Computed values

Ta2W3Al6 in Amm2 by vdW-DF-cx → mean density of states in a window of roughly ±0.4 eV centred on E_F 0.474 states/eV per atom
ordered Ta0.5Nb0.5C in R-3m, N_C (next to 6 Ta), 25% N substitution by DFT-PBEsol → mean density of states in a window of roughly ±0.4 eV centred on E_F 0.340 states/eV per atom
Zr5ZnSn3 in P63/mcm, Ga_Zn, 1 out of 4 by DFT-r2SCAN → mean density of states in a window of roughly ±0.4 eV centred on E_F 0.646 states/eV per atom
CoNi3Ge2Si2 in Amm2 by AM05 → mean density of states in a window of roughly ±0.4 eV centred on E_F 0.276 states/eV per atom
NbFeIr2 in P4/mmm by TM → mean density of states in a window of roughly ±0.4 eV centred on E_F 0.727 states/eV per atom, spin polarization ratio near the Fermi energy -12.07 %, maximum local spin moment 1.965 Bohr magnetons
CaHf2Ni9 in C2/m, Fe_Ni (site 2 of 3), 1 out of 27 by DFT-r2SCAN → mean density of states in a window of roughly ±0.4 eV centred on E_F 0.802 states/eV per atom, spin polarization ratio near the Fermi energy -26.75 %, net magnetic moment of the simulation cell (spin only) 6.861 Bohr magnetons, maximum local spin moment 3.196 Bohr magnetons
Mo2Re2S5Se3 in Pm by vdW-DF2 → mean density of states in a window of roughly ±0.4 eV centred on E_F 0.428 states/eV per atom
cubic perovskite BaMoO3 by rev-vdW-DF2 → mean density of states in a window of roughly ±0.4 eV centred on E_F 0.405 states/eV per atom
MgZr2Ir3 in P4/mmm, Ru substituting for Ir (next to 6 Ir, 4 Mg and 4 Zr), 1 in 12 by TM → mean density of states in a window of roughly ±0.4 eV centred on E_F 0.492 states/eV per atom
La2Pt3AgSi4 in P-4m2, neutral Si_Pt (5-fold site), 40-site supercell by HSEsol → mean density of states in a window of roughly ±0.4 eV centred on E_F 0.311 states/eV per atom
rock-salt LaS, neutral H_i, 32-site supercell by r2SCAN+SOC → mean density of states in a window of roughly ±0.4 eV centred on E_F 0.512 states/eV per atom
ZrTaSeTe3 in P3m1, neutral Te_Se, 24-site supercell by HSE06+D3(BJ) → mean density of states in a window of roughly ±0.4 eV centred on E_F 0.356 states/eV per atom